{"compound": "the reaction MoH2(EtCp)2(g) + 2 (CH3)2NNH2(g) → Mo(s) + 2 CH3NCH2(g) + 6 C2H4(g) + 2 HCN(g)", "method": "r2SCAN+rVV10//rev-vdW-DF2", "remark": "this method missed its lab check, putting depositions too far uphill", "ΔE_el for the reaction [eV]": 6.65, "Δ_rG at 200 °C, p_i = 1 bar for every gas [eV]": 0.32, "Δ_rG at 300 °C, p_i = 1 bar for every gas [eV]": -0.88, "Δ_rG at 400 °C, p_i = 1 bar for every gas [eV]": -2.06}